Sn3AgBa3 (No. 12) by r2SCAN -> average volume per atom 36.5 A^3/atom
InAg15Mg4 (No. 123) by r2SCAN -> λ_dip (reflectance) 460 nm, reflectance at the dip minimum 58 %
SnHgCuAgS4 (No. 82) by GW (G0W0@HSE06) -> VBM quasiparticle weight Z 0.73, quasiparticle renormalization factor Z at the CBM 0.77
GaAgZr (No. 189) by r2SCAN (remark: metallic, and in good metals electrons carry most of the heat) -> bulk-to-shear modulus ratio 1.97, longitudinal sound velocity 5.04 km s⁻¹, sound velocity vT (shear mode) 2.77 km s⁻¹, mean sound velocity vm 3.09 km s⁻¹, θ_Debye 349 K, minimum lattice thermal conductivity κ_min 0.85 W/(m K)
Zn2Ti4O (No. 227) by r2SCAN -> λ_dip (reflectance) 610 nm, reflectance at the dip minimum 52 %
ZnTiHf4 (No. 123) by r2SCAN -> Zn NQCC (absolute value) 4.40 MHz, Zn NQR frequency ν_NQR (highest line) 1.32 MHz
InY2Rb3O6 (No. 12) by r2SCAN -> energy above the hull (EAH) 26 meV per atom, cohesive energy per atom 5.02 eV/atom, D_calc 5.38 g/cc
CrRbSe2 (No. 160) by r2SCAN -> hole effective mass mh* in the (001) plane 1.8 mₑ
C12H12BrPS (No. 2) by r2SCAN+rVV10 -> principal EFG component Vzz at the Br site 75.6 ×10²¹ V/m², η of the EFG at Br 0.11, Br NQCC (absolute value) 564 MHz, Br NQR frequency ν_NQR (highest line) 283 MHz
NpCuBaSe3 (No. 11) by r2SCAN+rVV10 -> average electron effective mass 0.39 mₑ
C14H12CdN4O5S2 (No. 15) by r2SCAN+rVV10 -> average electron effective mass 15.00 mₑ
Ag2Mg6La (No. 123) by r2SCAN -> bare Drude plasma energy 5.58 eV, lowest principal unscreened plasma frequency 4.32 eV, lowest-energy plasmon 10.51 eV, plasmonic figure of merit −ε′/ε″ at 633 nm 0.92, solar-weighted absorptance of an optically thick sample 22 %, fraction of daylight transmitted by a 10-nm-thick film 22 %